Relaxed structures from a DFT study of Al on Ga's site at the Ga core of the 30° Shockley partial in GaAs (F-43m)

They can include metastable forms and reference structures, such as a clean host or a free molecule. Learned potentials proposed many of the starting structures, and made any amorphous part.

The defect in the perfect supercell (AlAs288Ga287, charge -2), relaxed in r2SCAN:
576
Lattice="20.8284 -19.6372 0 20.8284 19.6372 0 0 0 16.0337" pbc="T T T"
As 20.829 -17.184 -0.001
Ga 23.142 -16.365 0.001
As 16.201 -13.911 -0.001
As 23.143 -13.911 -0.001
Ga 18.514 -13.092 0.001
Ga 25.457 -13.092 0.001
As 11.572 -10.638 -0.001
As 18.515 -10.638 -0.001
As 25.457 -10.639 -0.001
Ga 13.886 -9.82 0.001
Ga 20.828 -9.819 0.001
Ga 27.771 -9.82 0.001
As 13.886 -7.365 -0.001
As 20.829 -7.366 -0.001
As 27.77 -7.366 0
Ga 9.257 -6.547 0.001
Ga 16.2 -6.547 0.001
Ga 23.143 -6.547 0.001
Ga 30.083 -6.547 0.001
As 9.258 -4.093 -0.001
As 16.201 -4.093 -0.001
As 23.143 -4.093 -0.001
As 30.086 -4.093 -0.001
As 37.029 -4.093 -0.001
Ga 4.629 -3.274 0.001
Ga 11.571 -3.274 0.001
Ga 18.514 -3.274 0.001
Ga 25.457 -3.274 0.001
Ga 32.399 -3.271 0.001
As 4.63 -0.82 -0.001
As 11.572 -0.82 -0.001
As 18.515 -0.82 -0.001
As 25.458 -0.82 0
As 32.4 -0.818 0
As 39.343 -0.82 -0.001
Ga 0 -0.001 0.001
Ga 6.943 -0.001 0.001
Ga 13.886 -0.001 0.001
Ga 20.828 -0.001 0.001
Ga 27.771 -0.001 0.001
Ga 34.714 -0.001 0.001
As 6.944 2.453 -0.001
As 13.886 2.453 -0.001
As 20.829 2.453 -0.001
As 27.772 2.453 -0.001
As 34.715 2.453 -0.001
Ga 9.257 3.272 0.001
Ga 16.2 3.272 0.001
Ga 23.142 3.272 0.001
Ga 30.085 3.272 0.001
Ga 37.028 3.272 0.001
As 9.258 5.726 -0.001
As 16.201 5.726 -0.001
As 23.143 5.726 -0.001
As 30.086 5.726 -0.001
Ga 11.571 6.545 0.001
Ga 18.514 6.545 0.001
Ga 25.457 6.545 0.001
Ga 32.4 6.545 0.001
As 11.572 8.999 -0.001
As 18.515 8.999 -0.001
As 25.458 8.999 -0.001
Ga 13.887 9.817 0.002
Ga 20.828 9.818 0.001
Ga 27.771 9.818 0.001
As 13.886 12.272 -0.001
As 20.829 12.272 -0.001
As 27.772 12.272 -0.001
Ga 16.2 13.089 0.002
Ga 23.143 13.091 0.001
As 23.144 15.544 -0.001
Ga 18.514 16.363 0.001
Ga 19.671 -16.365 2.005
As 19.672 -13.911 2.004
As 26.615 -13.911 2.004
Ga 15.043 -13.092 2.005
Ga 21.985 -13.092 2.005
As 15.044 -10.638 2.004
As 21.986 -10.638 2.004
As 28.929 -10.638 2.004
Ga 10.414 -9.819 2.005
Ga 17.357 -9.819 2.005
Ga 24.3 -9.819 2.005
As 10.415 -7.366 2.004
As 17.358 -7.366 2.004
As 24.3 -7.366 2.004
As 31.243 -7.366 2.003
Ga 12.728 -6.547 2.005
Ga 19.671 -6.547 2.005
Ga 26.613 -6.546 2.006
Ga 33.558 -6.547 2.007
As 5.787 -4.093 2.004
As 12.729 -4.093 2.004
As 19.672 -4.093 2.004
As 26.615 -4.093 2.004
As 33.558 -4.093 2.003
Ga 8.1 -3.274 2.005
Ga 15.043 -3.274 2.005
Ga 21.985 -3.274 2.005
Ga 28.928 -3.274 2.005
Ga 35.871 -3.274 2.005
As 1.158 -0.82 2.004
As 8.101 -0.82 2.004
As 15.043 -0.82 2.004
As 21.986 -0.82 2.004
As 28.929 -0.82 2.004
As 35.872 -0.82 2.004
Ga 3.471 -0.001 2.005
Ga 10.414 -0.001 2.005
Ga 17.357 -0.001 2.005
Ga 24.299 -0.001 2.005
Ga 31.242 0 2.006
Ga 38.185 -0.001 2.005
As 3.472 2.453 2.004
As 10.415 2.453 2.004
As 17.358 2.453 2.003
As 24.3 2.453 2.004
As 31.243 2.453 2.004
As 38.186 2.453 2.004
Ga 5.785 3.272 2.005
Ga 12.729 3.272 2.005
Ga 19.671 3.272 2.005
Ga 26.614 3.272 2.005
Ga 33.557 3.272 2.005
As 12.729 5.726 2.004
As 19.672 5.726 2.004
As 26.615 5.726 2.004
As 33.558 5.726 2.004
Ga 8.1 6.545 2.005
Ga 15.043 6.544 2.005
Ga 21.986 6.545 2.005
Ga 28.928 6.545 2.005
As 15.044 8.998 2.004
As 21.987 8.999 2.004
As 28.929 8.999 2.004
Ga 10.414 9.818 2.005
Ga 17.357 9.818 2.005
Ga 24.3 9.818 2.005
As 17.359 12.272 2.004
As 24.301 12.272 2.004
Ga 19.672 13.091 2.005
Ga 26.614 13.091 2.005
As 19.672 15.545 2.004
Ga 21.986 16.363 2.005
As 20.829 -17.184 4.008
Ga 23.143 -16.365 4.009
As 16.201 -13.911 4.008
As 23.144 -13.911 4.008
Ga 18.514 -13.092 4.009
Ga 25.457 -13.092 4.009
As 11.572 -10.638 4.008
As 18.515 -10.638 4.008
As 25.458 -10.638 4.008
Ga 13.886 -9.819 4.009
Ga 20.828 -9.819 4.009
Ga 27.771 -9.819 4.009
As 13.886 -7.365 4.008
As 20.829 -7.366 4.008
As 27.772 -7.365 4.008
Ga 9.257 -6.547 4.009
Ga 16.2 -6.547 4.009
Ga 23.142 -6.547 4.009
Ga 30.086 -6.547 4.009
As 9.258 -4.093 4.008
As 16.201 -4.093 4.008
As 23.143 -4.093 4.008
As 30.086 -4.093 4.008
As 37.029 -4.092 4.008
Ga 4.628 -3.274 4.009
Ga 11.571 -3.274 4.009
Ga 18.514 -3.274 4.009
Ga 25.457 -3.274 4.009
Ga 32.4 -3.274 4.009
As 4.629 -0.82 4.008
As 11.572 -0.82 4.008
As 18.515 -0.82 4.008
As 25.457 -0.82 4.008
As 32.401 -0.82 4.008
As 39.343 -0.82 4.008
Ga 0 -0.001 4.009
Ga 6.943 -0.001 4.009
Ga 13.886 -0.001 4.009
Ga 20.828 -0.001 4.009
Ga 27.771 -0.001 4.009
Ga 34.714 -0.001 4.009
As 6.944 2.453 4.008
As 13.886 2.453 4.008
As 20.829 2.453 4.008
As 27.772 2.453 4.008
As 34.715 2.453 4.008
Ga 9.257 3.272 4.009
Ga 16.2 3.272 4.009
Ga 23.143 3.272 4.009
Ga 30.085 3.272 4.009
Ga 37.028 3.272 4.009
As 9.258 5.726 4.008
As 16.201 5.726 4.008
As 23.144 5.726 4.008
As 30.086 5.726 4.008
Ga 11.571 6.545 4.009
Ga 18.514 6.545 4.009
Ga 25.457 6.545 4.009
Ga 32.4 6.545 4.009
As 11.572 8.999 4.008
As 18.515 8.999 4.008
As 25.458 8.999 4.008
Ga 13.885 9.818 4.009
Ga 20.828 9.818 4.009
Ga 27.771 9.818 4.009
As 13.887 12.271 4.009
As 20.829 12.272 4.008
As 27.772 12.272 4.008
Ga 16.2 13.091 4.009
Ga 23.143 13.091 4.009
As 23.143 15.544 4.008
Ga 18.514 16.363 4.009
Ga 19.671 -16.365 6.013
As 19.672 -13.911 6.012
As 26.615 -13.911 6.012
Ga 15.043 -13.092 6.013
Ga 21.985 -13.092 6.013
As 15.044 -10.638 6.012
As 21.986 -10.638 6.012
As 28.929 -10.638 6.012
Ga 10.414 -9.819 6.013
Ga 17.357 -9.819 6.013
Ga 24.3 -9.819 6.013
As 10.415 -7.366 6.012
As 17.358 -7.366 6.012
As 24.3 -7.365 6.012
As 31.243 -7.365 6.012
Ga 12.728 -6.547 6.013
Ga 19.671 -6.547 6.013
Ga 26.614 -6.547 6.013
Ga 33.556 -6.546 6.013
As 5.786 -4.093 6.012
As 12.729 -4.093 6.012
As 19.672 -4.093 6.012
As 26.615 -4.093 6.012
As 33.558 -4.093 6.012
Ga 8.1 -3.274 6.013
Ga 15.043 -3.274 6.013
Ga 21.986 -3.274 6.013
Ga 28.928 -3.274 6.013
Ga 35.871 -3.274 6.013
As 1.158 -0.82 6.012
As 8.101 -0.82 6.012
As 15.043 -0.82 6.012
As 21.986 -0.82 6.012
As 28.929 -0.82 6.012
As 35.872 -0.82 6.012
Ga 3.472 -0.001 6.013
Ga 10.414 -0.001 6.013
Ga 17.357 -0.001 6.013
Ga 24.3 -0.001 6.013
Ga 31.242 -0.001 6.013
Ga 38.185 -0.001 6.013
As 3.472 2.453 6.012
As 10.415 2.453 6.012
As 17.358 2.453 6.012
As 24.301 2.453 6.012
As 31.243 2.453 6.012
As 38.186 2.453 6.012
Ga 5.786 3.272 6.013
Ga 12.728 3.272 6.013
Ga 19.671 3.272 6.013
Ga 26.614 3.272 6.013
Ga 33.557 3.272 6.013
As 12.729 5.726 6.012
As 19.672 5.726 6.012
As 26.615 5.726 6.012
As 33.558 5.726 6.012
Ga 8.1 6.545 6.013
Ga 15.043 6.545 6.013
Ga 21.985 6.545 6.013
Ga 28.928 6.545 6.013
As 15.044 8.999 6.012
As 21.986 8.999 6.012
As 28.929 8.999 6.012
Ga 10.414 9.818 6.013
Ga 17.357 9.818 6.013
Ga 24.3 9.818 6.013
As 17.358 12.272 6.012
As 24.301 12.272 6.012
Ga 19.671 13.091 6.013
Ga 26.614 13.091 6.013
As 19.672 15.544 6.012
Ga 21.986 16.363 6.013
As 20.829 -17.184 8.016
Ga 23.143 -16.365 8.018
As 16.201 -13.911 8.016
As 23.143 -13.911 8.016
Ga 18.514 -13.092 8.018
Ga 25.457 -13.092 8.018
As 11.572 -10.638 8.016
As 18.515 -10.638 8.016
As 25.458 -10.638 8.016
Ga 13.886 -9.82 8.018
Ga 20.828 -9.819 8.018
Ga 27.771 -9.819 8.018
As 13.886 -7.366 8.016
As 20.829 -7.366 8.016
As 27.772 -7.365 8.016
Ga 9.257 -6.547 8.018
Ga 16.2 -6.547 8.018
Ga 23.143 -6.547 8.018
Ga 30.085 -6.547 8.018
As 9.258 -4.093 8.016
As 16.201 -4.093 8.016
As 23.144 -4.093 8.016
As 30.086 -4.093 8.016
As 37.029 -4.093 8.016
Ga 4.629 -3.274 8.018
Ga 11.571 -3.274 8.018
Ga 18.514 -3.274 8.018
Ga 25.457 -3.274 8.018
Ga 32.4 -3.274 8.018
As 4.63 -0.82 8.016
As 11.572 -0.82 8.016
As 18.515 -0.82 8.016
As 25.458 -0.82 8.016
As 32.401 -0.82 8.016
As 39.343 -0.82 8.016
Ga 0 -0.001 8.018
Ga 6.943 -0.001 8.018
Ga 13.885 -0.001 8.018
Ga 20.828 -0.001 8.018
Ga 27.771 -0.001 8.018
Ga 34.714 -0.001 8.018
As 6.944 2.453 8.016
As 13.886 2.453 8.016
As 20.829 2.453 8.016
As 27.772 2.453 8.016
As 34.715 2.453 8.016
Ga 9.257 3.272 8.018
Ga 16.2 3.271 8.018
Ga 23.142 3.272 8.018
Ga 30.085 3.272 8.018
Ga 37.028 3.272 8.018
As 9.258 5.726 8.016
As 16.201 5.725 8.016
As 23.143 5.726 8.016
As 30.086 5.726 8.016
Ga 11.571 6.545 8.018
Ga 18.514 6.545 8.018
Ga 25.457 6.545 8.018
Ga 32.4 6.545 8.018
As 11.572 8.999 8.016
As 18.515 8.999 8.016
As 25.458 8.999 8.016
Ga 13.885 9.817 8.017
Ga 20.828 9.818 8.018
Ga 27.771 9.818 8.018
As 13.887 12.271 8.015
As 20.83 12.272 8.016
As 27.772 12.272 8.016
Ga 16.2 13.091 8.017
Ga 23.143 13.091 8.018
As 23.144 15.544 8.016
Ga 18.514 16.363 8.018
Ga 19.671 -16.365 10.022
As 19.672 -13.911 10.021
As 26.615 -13.911 10.021
Ga 15.043 -13.092 10.022
Ga 21.986 -13.092 10.022
As 15.043 -10.638 10.021
As 21.987 -10.638 10.021
As 28.929 -10.638 10.02
Ga 10.414 -9.819 10.022
Ga 17.357 -9.82 10.022
Ga 24.3 -9.819 10.022
As 10.415 -7.366 10.02
As 17.358 -7.366 10.021
As 24.3 -7.365 10.021
As 31.244 -7.366 10.021
Ga 12.728 -6.547 10.022
Ga 19.671 -6.547 10.022
Ga 26.614 -6.546 10.021
Ga 33.558 -6.548 10.02
As 5.787 -4.093 10.021
As 12.729 -4.093 10.02
As 19.672 -4.093 10.02
As 26.615 -4.093 10.021
As 33.558 -4.093 10.021
Ga 8.1 -3.274 10.022
Ga 15.043 -3.274 10.022
Ga 21.985 -3.274 10.022
Ga 28.928 -3.274 10.022
Ga 35.871 -3.274 10.022
As 1.158 -0.82 10.02
As 8.101 -0.82 10.021
As 15.043 -0.82 10.021
As 21.986 -0.82 10.021
As 28.929 -0.82 10.021
As 35.872 -0.82 10.021
Ga 3.471 -0.001 10.022
Ga 10.414 -0.001 10.022
Ga 17.357 -0.001 10.022
Ga 24.299 -0.001 10.022
Ga 31.242 -0.001 10.022
Ga 38.185 -0.001 10.022
As 3.472 2.453 10.02
As 10.415 2.453 10.02
As 17.358 2.453 10.02
As 24.3 2.453 10.02
As 31.243 2.453 10.021
As 38.186 2.453 10.021
Ga 5.786 3.272 10.022
Ga 12.729 3.272 10.022
Ga 19.671 3.272 10.022
Ga 26.614 3.272 10.022
Ga 33.557 3.272 10.022
As 12.729 5.726 10.021
As 19.672 5.726 10.021
As 26.615 5.726 10.02
As 33.558 5.726 10.021
Ga 8.1 6.545 10.022
Ga 15.043 6.544 10.021
Ga 21.986 6.545 10.022
Ga 28.928 6.545 10.022
As 15.044 8.997 10.019
As 21.987 8.999 10.021
As 28.929 8.999 10.02
Ga 10.414 9.818 10.022
Ga 17.357 9.817 10.022
Ga 24.3 9.818 10.022
As 17.359 12.271 10.019
As 24.301 12.272 10.021
Ga 19.672 13.091 10.021
Ga 26.614 13.091 10.022
As 19.672 15.544 10.02
Ga 21.986 16.363 10.022
As 20.829 -17.184 12.025
Ga 23.143 -16.365 12.026
As 16.201 -13.911 12.025
As 23.144 -13.911 12.025
Ga 18.514 -13.093 12.026
Ga 25.457 -13.092 12.026
As 11.572 -10.638 12.025
As 18.515 -10.639 12.025
As 25.458 -10.638 12.025
Ga 13.886 -9.819 12.026
Ga 20.828 -9.82 12.026
Ga 27.771 -9.819 12.026
As 13.886 -7.365 12.025
As 20.829 -7.366 12.025
As 27.771 -7.365 12.024
Ga 9.257 -6.547 12.026
Ga 16.2 -6.547 12.026
Ga 23.142 -6.547 12.026
Ga 30.084 -6.548 12.026
As 9.258 -4.093 12.025
As 16.201 -4.093 12.025
As 23.143 -4.093 12.025
As 30.086 -4.093 12.025
As 37.029 -4.093 12.024
Ga 4.628 -3.274 12.026
Ga 11.571 -3.274 12.026
Ga 18.514 -3.274 12.026
Ga 25.457 -3.274 12.026
Ga 32.4 -3.272 12.026
As 4.629 -0.82 12.025
As 11.572 -0.82 12.025
As 18.515 -0.82 12.025
As 25.457 -0.82 12.025
As 32.4 -0.819 12.024
As 39.343 -0.82 12.025
Ga 0 -0.001 12.026
Ga 6.943 -0.001 12.026
Ga 13.886 -0.001 12.026
Ga 20.828 -0.001 12.026
Ga 27.771 -0.001 12.026
Ga 34.714 -0.001 12.026
As 6.944 2.453 12.025
As 13.886 2.453 12.025
As 20.829 2.453 12.025
As 27.772 2.453 12.025
As 34.715 2.453 12.025
Ga 9.257 3.272 12.026
Ga 16.2 3.272 12.026
Ga 23.143 3.272 12.026
Ga 30.085 3.272 12.026
Ga 37.028 3.272 12.026
As 9.258 5.726 12.025
As 16.201 5.726 12.025
As 23.144 5.726 12.025
As 30.086 5.726 12.025
Ga 11.571 6.545 12.026
Ga 18.514 6.545 12.026
Ga 25.457 6.545 12.026
Ga 32.4 6.545 12.026
As 11.572 8.999 12.024
As 18.515 8.999 12.025
As 25.458 8.999 12.025
Ga 13.887 9.816 12.024
Ga 20.828 9.818 12.026
Ga 27.771 9.818 12.026
As 13.886 12.271 12.025
As 20.829 12.272 12.025
As 27.772 12.272 12.025
Ga 16.201 13.089 12.024
Ga 23.143 13.091 12.026
As 23.143 15.544 12.025
Ga 18.514 16.363 12.026
Ga 19.671 -16.365 14.03
As 19.672 -13.912 14.029
As 26.615 -13.911 14.029
Ga 15.043 -13.092 14.03
Ga 21.985 -13.093 14.03
As 15.044 -10.638 14.029
As 21.986 -10.639 14.029
As 28.928 -10.639 14.029
Ga 10.414 -9.819 14.03
Ga 17.357 -9.819 14.03
Ga 24.299 -9.82 14.03
As 10.415 -7.366 14.029
As 17.358 -7.365 14.029
As 24.3 -7.366 14.029
As 31.244 -7.365 14.03
Ga 12.728 -6.547 14.03
Ga 19.671 -6.547 14.03
Ga 26.614 -6.546 14.03
Al 33.557 -6.547 14.03
As 5.787 -4.093 14.029
As 12.729 -4.093 14.029
As 19.672 -4.093 14.029
As 26.615 -4.093 14.029
As 33.557 -4.093 14.03
Ga 8.1 -3.274 14.03
Ga 15.043 -3.274 14.03
Ga 21.985 -3.274 14.03
Ga 28.928 -3.274 14.03
Ga 35.871 -3.272 14.03
As 1.158 -0.82 14.029
As 8.101 -0.82 14.029
As 15.043 -0.82 14.029
As 21.986 -0.82 14.029
As 28.929 -0.82 14.029
As 35.872 -0.819 14.029
Ga 3.472 -0.001 14.03
Ga 10.414 -0.001 14.03
Ga 17.357 -0.001 14.03
Ga 24.3 -0.001 14.03
Ga 31.242 -0.001 14.03
Ga 38.186 -0.001 14.03
As 3.472 2.453 14.029
As 10.415 2.453 14.029
As 17.358 2.453 14.029
As 24.301 2.453 14.029
As 31.243 2.453 14.029
As 38.186 2.453 14.029
Ga 5.786 3.272 14.03
Ga 12.728 3.272 14.03
Ga 19.671 3.272 14.03
Ga 26.614 3.272 14.03
Ga 33.557 3.272 14.03
As 12.729 5.726 14.029
As 19.672 5.726 14.029
As 26.615 5.726 14.029
As 33.558 5.726 14.029
Ga 8.1 6.544 14.03
Ga 15.043 6.545 14.03
Ga 21.985 6.545 14.03
Ga 28.928 6.545 14.03
As 15.044 8.999 14.029
As 21.986 8.999 14.029
As 28.929 8.999 14.029
Ga 10.412 9.817 14.03
Ga 17.357 9.818 14.03
Ga 24.3 9.818 14.03
As 17.358 12.272 14.029
As 24.301 12.272 14.029
Ga 19.671 13.09 14.03
Ga 26.614 13.091 14.03
As 19.672 15.544 14.029
Ga 21.986 16.363 14.03
